When an O atom (bonded to 2 Ga and 2 Zn at 1.84 to 2.04 Å) in a-InGaZnO4 obtained at a quenching rate of 270 K ps⁻¹ (quenched, defect-free, sample ID 6) is calculated with LAK on r²SCAN geometries (remark: such values missed their lab check; a learned potential made the glass), the quadrupole coupling C_Q of ¹⁷O is -3.06 MHz.